Calculated properties

1. crystalline Ta<sub>3</sub>HfN<sub>4</sub>/amorphous ZrO<sub>2</sub> interface, with 7 interfacial O atoms per nm²: r²SCAN (remark: a learned potential made the glass) vacuum work function of the separated metal slab 5.960 eV
2. TaZr on amorphous HfO2: r²SCAN (remark: a learned potential made the glass) vacuum work function of the separated metal slab 3.524 eV, unrelaxed work of separation 3.414 J m-2
3. Pb<sub>3</sub>Ti/amorphous ZrO<sub>2</sub> interface: r²SCAN (remark: a learned potential made the glass) vacuum work function of the separated metal slab 3.712 eV, unrelaxed work of separation 1.009 J m-2
4. ReTi/amorphous HfO<sub>2</sub> interface: r²SCAN (remark: a learned potential made the glass) vacuum work function of the separated metal slab 3.526 eV, unrelaxed work of separation 3.734 J m-2
5. crystalline Ni<sub>3</sub>W/amorphous ZrO<sub>2</sub> interface, with 2 interfacial O atoms per nm²: r²SCAN (remark: a learned potential made the glass) vacuum work function of the separated metal slab 5.514 eV, unrelaxed work of separation 2.887 J m-2
6. Co<sub>3</sub>Mo/amorphous Al<sub>2</sub>O<sub>3</sub> interface: r²SCAN (remark: a learned potential made the glass) vacuum work function of the separated metal slab 4.286 eV, unrelaxed work of separation 1.758 J m-2
7. LuZr/amorphous ZrO<sub>2</sub> interface: r²SCAN (remark: a learned potential made the glass) vacuum work function of the separated metal slab 3.183 eV, unrelaxed work of separation 4.523 J m-2
8. Bi<sub>3</sub>Fe/amorphous Al<sub>2</sub>O<sub>3</sub> interface: r²SCAN (remark: a learned potential made the glass) vacuum work function of the separated metal slab 4.052 eV, unrelaxed work of separation 0.161 J m-2
9. crystalline Ta<sub>3</sub>Tl/amorphous Al<sub>2</sub>O<sub>3</sub> interface: r²SCAN (remark: a learned potential made the glass) vacuum work function of the separated metal slab 4.345 eV, unrelaxed work of separation 2.652 J m-2
10. crystalline Ir on amorphous Al2O3 with 4.5 O/nm² between them: r²SCAN (remark: a learned potential made the glass) vacuum work function of the separated metal slab 6.179 eV, unrelaxed work of separation 1.564 J m-2
11. Sc<sub>3</sub>Mo/amorphous HfO<sub>2</sub> interface: r²SCAN (remark: a learned potential made the glass) vacuum work function of the separated metal slab 3.079 eV, unrelaxed work of separation 3.788 J m-2
12. Co<sub>3</sub>Cd/amorphous ZrO<sub>2</sub> interface: r²SCAN (remark: a learned potential made the glass) vacuum work function of the separated metal slab 3.992 eV, unrelaxed work of separation 0.975 J m-2